Calculated properties

Crystal; expt.; Method; Remark; Result
ErSb(100)/tetragonal BaTiO3(100) interface; -; r2SCAN+rVV10; -; "minimum distance across the interface d_min 2.10 Å; dipole-induced potential shift at the interface -0.11 eV"
LiPb(01-12)/InNbO4(010) interface; -; r2SCAN+rVV10 with HSE06 band edges; this method failed a lab check: a barrier's change between two metals on one substrate; "Φ_Bn 0.93 eV; Φ_Bp 3.94 eV"
Li2Te(110)/NdRhO3(001) interface; -; r2SCAN+rVV10; -; "work of separation per unit area 1.34 J m⁻²; minimum distance across the interface d_min 1.80 Å; dipole-induced potential shift at the interface -0.14 eV"
Rh in Pd at 900 K; -; DFT-r2SCAN; -; "grain-boundary segregation free energy ΔG_seg -0.111 eV; minimum segregation energy -0.174 eV; volume misfit of the solute atom -1.306 Å3"
a-Al0.7Zr0.3ON0.43 gate dielectric on GaN; -; r2SCAN with hybrid band edges; a learned potential made the glass; valence band offset (barrier for holes) 0.349 eV
ZrH2(101)/Ba4As2O(101) interface; -; r2SCAN+rVV10; -; "minimum distance across the interface d_min 2.54 Å; dipole-induced potential shift at the interface 2.25 eV"
monoclinic Ga2O3(100) grown on HfSiO4(110); the interface of HfSiO4 with Ga2O3: valence band offset = 0.02 eV (Ga2O3's edge is the higher, single crystal, HfSiO4 by ALD, XPS Kraut method), conduction band offset = 2.38 eV (HfSiO4's edge is the higher, single crystal, HfSiO4 by ALD, XPS Kraut method); r2SCAN+rVV10 with HSE06 band edges; -; "VBM of Ga2O3 relative to HfSiO4 1.36 eV; CBM of Ga2O3 relative to HfSiO4 -1.76 eV"
Ag(001) on Ta2Si(101) (CuAl2 structure); -; r2SCAN+rVV10; -; "interface separation energy 2.49 J m⁻²; work of adhesion (limited to the metal's work of cohesion) 2.49 J m⁻²; θ_c 23 °; interfacial distance 2.01 Å"